Computed values

PET-MAD-S 1.6 (machine-learned potential) predicts that WHfC2 in P-6m2, hexagonal has a formation energy from the elements of -0.42 eV per atom.
AM05 predicts that TaWN in P3m1, trigonal has a formation energy from the elements of -0.55 eV per atom.
PW91 gives VW3 in Fm-3m, cubic a formation energy from the elements of -0.09 eV per atom.
PET-OMat-S (machine-learned potential) gives HfTiC in R3m, rhombohedral a formation energy from the elements of -0.66 eV per atom.
PBEsol gives Mg3S2 in R32, rhombohedral a formation energy from the elements of -0.68 eV per atom.
MACE-MPA-0 (machine-learned potential) gives LiAgGe in P63/mmc, hexagonal a formation energy from the elements of -0.17 eV per atom.
SevenNet-l3i5 (machine-learned potential) predicts that perovskite Ti3AlC has a formation energy from the elements of -0.67 eV per atom.
LDA gives InBNAs in R3m (remark: doubtful: it includes the strain energy of another functional's geometry) a formation energy from the elements of -0.24 eV per atom.
PBEsol predicts that Ca2MgC3N6 in C2/m, monoclinic has a formation energy from the elements of -0.86 eV per atom.
r2SCAN predicts that dolomite-type Mg0.5Cd0.5CO3 in R-3, rhombohedral (remark: doubtful: it includes the strain energy of another functional's geometry) has a formation energy from the elements of -1.90 eV per atom.
PET-OMat-S (machine-learned potential) predicts that TaHfCN in P4/mmm, tetragonal has a formation energy from the elements of -1.18 eV per atom.
AM05 gives AuCu3-type ScIn3 in Pm-3m, cubic (remark: doubtful: it includes the strain energy of another functional's geometry) a formation energy from the elements of -0.37 eV per atom.
PBE+D3(BJ) predicts that InAl2P2As in I-4m2, tetragonal (remark: doubtful: it includes the strain energy of another functional's geometry) has a formation energy from the elements of -0.39 eV per atom.
PBEsol gives K4CdP2 in R-3m, rhombohedral a formation energy from the elements of -0.34 eV per atom.
PBEsol predicts that CaCd2P2 in P-3m1, trigonal has a formation energy from the elements of -0.58 eV per atom.
rSCAN gives ordered RbO3I0.5Br0.5 in R3m, rhombohedral (remark: doubtful: it includes the strain energy of another functional's geometry) a formation energy from the elements of -0.91 eV per atom.
WC predicts that vacancy-ordered double perovskite Cs2WCl6 in Fm-3m, cubic (remark: doubtful: it includes the strain energy of another functional's geometry) has a formation energy from the elements of -1.44 eV per atom. As measured, Cs2WCl6 (Fm-3m) has a formation enthalpy of -1446 kJ/mol (298 K, combustion calorimetry).
LDA gives ordered Hf0.25Ti0.75N in P-6m2, hexagonal a formation energy from the elements of -2.06 eV per atom.
PET-MAD-S 1.6 (machine-learned potential) gives Ti2CAl MAX phase in P63/mmc, hexagonal a formation energy from the elements of -0.83 eV per atom.
LDA predicts that F2Pb in Fm-3m, cubic has a formation energy from the elements of -2.50 eV per atom. In experiments on F2Pb (Fm-3m), the formation enthalpy is -675.99 kJ/mol, or -2.3354 eV/atom (β, 298.15 K).
r2SCAN predicts that BeSO4 in I-4 has a formation energy from the elements of -2.03 eV per atom. When BeSO4 (I-4) is measured, the formation enthalpy is -286 kcal/mol (298 K).
PBEsol gives TiWTaAl in F-43m, cubic a formation energy from the elements of -0.13 eV per atom.
r2SCAN gives TiTaNb2 in Fm-3m, cubic a formation energy from the elements of 0.05 eV per atom.
PET-OMat-S (machine-learned potential) predicts that InScN2 in P3m1 has a formation energy from the elements of -0.83 eV per atom.